Simulation summary

AM05 run on tetragonal CaGa₂SiN₄ [I4̄2m] finished: harmonic mean of the directional hole effective masses = 1.041 mₑ